ruthenium substituting for cobalt at the Σ3 (112)[1-10] symmetric tilt grain boundary in fluorite CoSi2, solute swapped for a Co atom 3.2 Å from the plane of the boundary, one per 1.04 nm² of boundary area by r²SCAN (remark: not checked against measurements) => solute binding energy relative to a substitutional site in bulk CoSi2, negative if bound -0.06 eV
Sb-for-Si substitution at the Ti(0001)/Si-terminated CoSi2(111) CSL interface, most open Si site, substitutional, solute density 1 per 0.86 nm², matching ratio 7:12 surface cells, θ = 10.9°, Ti strain of -2.2% and -2.2% by r²SCAN (remark: not checked against measurements; an idealized interface, with no sites tried inside the Ti; the partner has distorted; the host has moments that may be an artifact; the interface was relaxed in a higher electronic state) => solute binding energy relative to a substitutional site in bulk CoSi2, negative if bound 0.06 eV